{"compound": "MoTa₃(100) surface", "space_group": "Pmma", "system": "11.5 Å thin film", "method": "HSE06 hybrid DFT", "workfunction [eV]": 4.87}
{"compound": "GaCrV₃Ta₃", "space_group": "R3", "method": "GGA-PBEsol", "formation energy per atom [eV atom⁻¹]": -0.06}
{"compound": "Pd5Ag4", "space_group": "I4/mmm", "method": "DFT-LDA", "average DOS within approximately ±0.2 eV of the Fermi level [states/eV per atom]": 0.551}
{"compound": "Zr₂Hf₂N₃", "space_group": "C2/m", "method": "rev-vdW-DF2", "average DOS within approximately ±0.2 eV of the Fermi level [states/eV per atom]": 0.371}
{"compound": "Ga₂CuNiIr₄", "space_group": "P4/mmm", "system": "Pt_Ni, site fraction 1/4", "method": "r2SCAN meta-GGA", "remark": "doubtful", "substitution energy [eV]": 1.02}
{"compound": "Zn₂AuSrGe", "space_group": "Fmm2", "method": "GGA-PBEsol", "unit cell dimension a [Å]": 6.028, "b lattice parameter [Å]": 6.061, "lattice parameter c [Å]": 10.96, "calculated density [g cm⁻³]": 8.098, "⟨dNN⟩ [Å]": 2.702, "mean bond length at the Sr site for 16-fold coordination [Å]": 3.379}
{"compound": "Cu2Al3", "space_group": "P-3m1", "system": "Hf substituting for Cu, 1 in 12", "method": "BLYP", "remark": "doubtful: it includes the strain energy of another functional's geometry", "substitution energy [eV]": 1.07}
{"compound": "alpha-lithium antimonide", "system": "V_Li⁰ (11-fold site), (0001) biaxial strain ε = +2.4%, 24-atom cell, Sb-rich limit", "method": "PET-OMat-S+D3(BJ) (machine-learned potential)", "energy of formation [eV]": 0.84}
{"compound": "Sc4BiTe2Se", "space_group": "P2/m", "system": "neutral Te vacancy (site 1 of 2), 32-atom cell", "method": "GGA-PBEsol", "average DOS within approximately ±0.4 eV of the Fermi level [states/eV per atom]": 0.603}
{"compound": "Sn₂Pb₆Se₇Te", "space_group": "Pm", "system": "V_Se⁰ (site 1 of 7), pure-element reservoirs, 32-atom supercell", "method": "GAM", "remark": "doubtful: it includes the strain energy of another functional's geometry", "energy of formation [eV]": 1.76}
{"compound": "Ni₃Pt₂Co₂", "space_group": "R3m", "system": "Ag_Ni (site 2 of 3), x_Ag = 8.33%", "method": "r2SCAN+rVV10", "average DOS within approximately ±0.4 eV of the Fermi level [states/eV per atom]": 0.960, "spin polarization around the Fermi energy [%]": -69.04, "total spin magnetic moment of the cell [μB]": 25.22, "largest single-site spin moment (m_max) [μB]": 2.081}
{"compound": "Rh₇Ru₅", "space_group": "P2/m", "system": "Ni_Rh (next to 5 Rh and 7 Ru), site fraction 1/14", "method": "GGA-PBEsol", "average DOS within approximately ±0.4 eV of the Fermi level [states/eV per atom]": 1.069}
{"compound": "ZnLaSi", "space_group": "P6₃/mmc", "method": "GGA-PBEsol", "elastic stiffness coefficient c33 [GPa]": 122.3, "elastic stiffness coefficient c44 [GPa]": 63.74, "Voigt-Reuss-Hill Poisson ratio ν_VRH": 0.206, "speed of sound (longitudinal, polycrystalline) [km/s]": 5.296, "polycrystalline shear wave velocity [km/s]": 3.221, "Debye characteristic temperature from elastic data [K]": 379.8}
{"compound": "ZnHg₄CdS₆(010) surface", "space_group": "Cm", "system": "6.1 Å thin film", "method": "DFT-LDA", "calculated lowest direct bandgap [eV]": 1.195}
{"compound": "HfInAgS₄", "space_group": "Imma", "system": "Ag_Hf⁰, 56-site supercell", "method": "r2SCAN+rVV10", "total spin magnetic moment of the cell [μB]": 1, "largest single-site spin moment (m_max) [μB]": 0.184}
{"compound": "Cd2ZnO3", "space_group": "Imm2", "method": "HSE06 hybrid DFT", "formation energy per atom [eV atom⁻¹]": -1.17}
{"compound": "Hg₃Zn₅Be₂Te₁₀", "space_group": "Pm", "method": "PET-OMAD-S (machine-learned potential)", "isotropic shear modulus μ (Hill approximation) [GPa]": 19.32, "aggregate Young's modulus Y (VRH) [GPa]": 51.07, "highest phonon frequency at q = 0 for the cell used in the calculation [cm^-1]": 466.1, "mixing enthalpy with respect to R3m BeZn₄Te₅ and R3m BeHg₄Te₅ [meV/atom]": 5.944, "Voigt-Reuss-Hill Poisson ratio ν_VRH": 0.321, "speed of sound (longitudinal, polycrystalline) [km/s]": 3.376}
{"compound": "Cd₄Pt", "space_group": "I4/m", "method": "r2SCAN+D3(BJ)", "formation energy per atom [eV atom⁻¹]": -0.20}
{"compound": "Ga₂PdY₂", "space_group": "C2/m", "method": "r2SCAN meta-GGA", "average DOS within approximately ±0.4 eV of the Fermi level [states/eV per atom]": 0.636}
{"compound": "Ti3CuAl2", "space_group": "P2/m", "system": "Co substituting for Cu, 1 in 4", "method": "GGA-PBEsol", "average DOS within approximately ±0.4 eV of the Fermi level [states/eV per atom]": 0.977}
{"compound": "InAg₅F₈", "space_group": "I4̄", "system": "Oᵢ⁰, 28-site supercell", "method": "WC", "total spin magnetic moment of the cell [μB]": 2.062, "largest single-site spin moment (m_max) [μB]": 0.760}
{"compound": "Ba3IrO6", "space_group": "C2/m", "system": "(010) surface, 9.0 Å film", "method": "HSE06 hybrid DFT", "remark": "not the ground state", "net magnetization [μB/atom]": 0.30}
{"compound": "Pd₇ScGe₂(100) surface", "space_group": "I4/mmm", "system": "8.0 Å thin film", "method": "r2SCAN meta-GGA", "workfunction [eV]": 4.56}
{"compound": "Cd₅PbS₃Te₃", "space_group": "Cm", "method": "rMS-RPBEl", "calculated largest energy gap near the Fermi level [eV]": 1.214, "calculated energy gap between occupied and unoccupied states [eV]": 1.214}